First-principles data

With r²SCAN, we obtain for NaAuGa3 (I4mm) a reflectivity (450 nm) of 55 %, a reflectivity (550 nm) of 67 %, a reflectivity (633 nm) of 71 % and a reflectivity (650 nm) of 72 %.